Formula; Space group; System; Method; Result
orthorhombic In3As2Sb; Imm2, No. 44; -; r2SCAN+rVV10; calculated bandgap energy 0.00 eV
Sn4S3Se5; Cm; +2% biaxial strain in the (100) plane; PBE+D3(BJ); effective mass of electrons 0.28 m0